{"formula": "Bi6WO12", "sg": "R-3, No. 148", "case": "C_O defect, site 18f at 0.04 0.17 0.88, in the growth that favours it most", "xc": "r²SCAN+rVV10 with HSE06 band edges", "remark": "further charges may be stable", "formation energy E_f of the defect with charge -2 for a Fermi level at the top of the valence band [eV]": 8.89}
{"formula": "monoclinic hafnium(IV) oxide", "case": "Mg_Hf–Sr_Hf center", "xc": "HSE06", "remark": "the host may rearrange around Mg_Hf–Sr_Hf(+1); a lower state of Mg_Hf–Sr_Hf(+1) may be missing; the host may rearrange around Mg_Hf(+2); the host may rearrange around Sr_Hf(+2)", "pairing energy (positive = bound) for Fermi level at the host's own trapped hole's level [eV]": 0.59}
{"formula": "MgIn2SnAs4", "sg": "I-42m, No. 121", "case": "V_As defect", "xc": "r²SCAN+rVV10 with HSE06 band edges", "remark": "further charges may be stable", "zero-phonon energy for hole capture at a centre of charge -1 [eV]": 0.68, "reorganisation energy λ for hole capture by a centre of charge -1 [eV]": 0.24, "mean phonon energy Eph for capture of a hole by the -1 charge state [meV]": 12, "lower bound on the HR factor for hole capture at charge -1": 19.3, "classical barrier ΔEb for non-radiative hole capture in the -1 charge state [eV]": 0.21, "emission maximum assuming radiative hole capture by a center of charge -1 [eV]": 0.44}
{"formula": "InGaS3", "sg": "Cmc21", "case": "S on Ga's site", "xc": "r²SCAN+rVV10 with HSE06 band edges", "zero-phonon energy for hole capture at a centre of charge -1 [eV]": 1.45, "reorganisation energy λ for hole capture by a centre of charge -1 [eV]": 0.45, "mean phonon energy Eph for capture of a hole by the -1 charge state [meV]": 22, "lower bound on the HR factor for hole capture at charge -1": 20.2, "classical barrier ΔEb for non-radiative hole capture in the -1 charge state [eV]": 0.55, "emission maximum assuming radiative hole capture by a center of charge -1 [eV]": 1.00}
{"formula": "SrCaCu2As2(10-12)", "sg": "P-3m1, No. 164", "case": "top layer As, then Cu", "xc": "r2SCAN", "Δz of surface As (positive away from the slab center) [angstrom]": -0.10}
{"formula": "MgSeO3", "sg": "Pnma", "case": "interstitial O", "xc": "HSE06", "remark": "further charges may be stable", "(0/1-) acceptor level above the valence band [eV]": 2.75, "(0/1-) acceptor level below the conduction band [eV]": 2.87, "(1-/2-) double acceptor level above the valence band [eV]": 3.29, "(1-/2-) double acceptor level below the conduction band [eV]": 2.32}
{"formula": "Bi2WO6", "sg": "C2/m", "case": "(20-1) surface, ending in 2 O over O", "xc": "r2SCAN", "average surface stress (fxx + fyy)/2 (positive in tension) [N/m]": -0.3}
{"formula": "Sc5SiTe4", "sg": "I4/m", "case": "(110) surface, ending in Te over Sc and Te", "xc": "r2SCAN", "average surface stress (fxx + fyy)/2 (positive in tension) [N/m]": 1.2}
{"formula": "Na2Li(NH2)3", "sg": "P42/m", "case": "Na vacancy, site 2a at 0 0 0", "xc": "r²SCAN with HSE06 band edges", "remark": "further charges may be stable", "zero-phonon line (ZPL) for electron capture at q = 0 [eV]": 2.66, "Franck-Condon shift dFC for capture of an electron by a center of charge 0 [eV]": 1.28, "average phonon energy ⟨ħω⟩ for electron trapping at a defect of charge 0 [meV]": 56, "HR factor S, lower limit (e⁻ capture, charge state 0)": 22.8, "classical activation energy for non-radiative electron capture by a centre of charge 0 [eV]": 0.37, "emission maximum assuming radiative electron capture by a center of charge 0 [eV]": 1.38}
{"formula": "CuIn2PS2(001)", "sg": "I-4m2, No. 119", "case": "top layer a half layer of Cu, then S, from the bulk band edges", "xc": "r2SCAN", "CBM depth below vacuum [eV]": 4.85}
{"formula": "AgCd2InSe4", "sg": "I-42m", "case": "Sn on In's site, in the growth that favours it most", "xc": "r²SCAN+rVV10 with HSE06 band edges", "formation energy E_f of the defect with charge +1 for a Fermi level at the top of the valence band [eV]": -0.48, "formation energy E_f of the defect with charge 0 for a Fermi level at the top of the valence band [eV]": 0.70}
{"formula": "cubic perovskite CsCaF3", "sg": "Pm-3m", "case": "F vacancy, in the growth that favours it most", "xc": "r²SCAN with HSE06 band edges", "defect formation energy at mid-gap [eV]": -1.27}
{"formula": "CsPrS2", "sg": "R-3m", "case": "P on S's site", "xc": "r²SCAN+rVV10 with HSE06 band edges", "remark": "further charges may be stable", "emission FWHM at 300 K for electron capture in charge state 0 [eV]": 0.41}
{"formula": "cadmium germanium diphosphide chalcopyrite", "case": "O_P defect", "xc": "r²SCAN with HSE06 band edges", "unpaired-electron count n_unp at a net charge of +1": 0.00, "unpaired-electron count n_unp at a net charge of 0": 1, "unpaired-electron count n_unp at a net charge of -1": 0.00}
{"formula": "Ba2FeSbS5(010)", "sg": "Pnma, No. 62", "case": "top layer Ba, then S", "xc": "r²SCAN+rVV10", "average surface stress (fxx + fyy)/2 (positive in tension) [N/m]": 0.0}
{"formula": "barium hexafluoroantimonate", "sg": "P-1, No. 2", "case": "neutral V_F defect, site 2i at 0.24 0.4 0.55, F-rich", "xc": "r²SCAN+rVV10", "E_form [eV]": 3.90}